Computed values

the reaction Ru(CH2CHCHCH2)(PhEt)* → Ru(PhEt)* + CH2CHCHCH2* on Ru(10-11), PhEt: ethylbenzene
functional: r²SCAN+rVV10//rev-vdW-DF2
remark: the same calculation in rev-vdW-DF2 missed its lab check; an adsorbate's ring lies on the surface, and has nearly left its metal
activation barrier from the adsorbed reactant: 0.11 eV

monoclinic HfO2 (No. 14), tantalum–nitrogen defect pair (TaHf–NO), 3-coordinate O site, mean O–Hf bond length 2.08 Å, spin-only moments 1 μB (charge +3) and 0 μB (charge +2), charge +2 in a higher-lying local minimum
functional: DD-r²SCAN
remark: one charge is never the lowest (negative U); the pair isn't bound at some charges; such values missed their lab check
relaxation energy (charge +3, from the geometry of charge +2): 1.36 eV
Huang Rhys factor (charge +3, from the geometry of charge +2): 36
effective phonon energy (charge +3, along the +3/+2 configuration coordinate): 33 meV
relaxation energy (charge +2, from the geometry of charge +3): 1.33 eV
Huang Rhys factor (charge +2, from the geometry of charge +3): 36
effective phonon energy (charge +2, along the +3/+2 configuration coordinate): 32 meV

wurtzite GaN (No. 186), molybdenum-on-gallium substitution (MoGa), charge +2, spin 1/2, about Cs symmetry, nucleus: Ga with 4 N at 1.92 to 2.03 Å, 3.27 Å from the atom with the most spin
functional: HSE06 hybrid DFT
quadrupole coupling eQVzz/h of ⁶⁹Ga: 31.7 MHz
field-gradient asymmetry η: 0.01
net spin on the atom (in its Voronoi cell): 0.002 electrons

MgZn3Se4 (P-43m), vanadium (V, which isn't a vacancy) on Zn's site, an ordered alloy, with the pure elements as reservoirs
functional: HSE06 hybrid DFT
remark: a hybrid suits this metal reservoir poorly; not checked against measurements
formation energy with Fermi level in mid gap: -0.11 eV
most stable charge with Fermi level in mid gap: 1 e
formation energy with Fermi level at valence band top (charge +1): -1.43 eV
formation energy with Fermi level at valence band top (charge 0): -0.01 eV